Ba2Ag5BiS6 (C2/m), Se substituting for S (next to 1 Ag, 3 Ba and 2 Bi), 1 in 18 by DFT (r2SCAN) => substitution energy 0.14 eV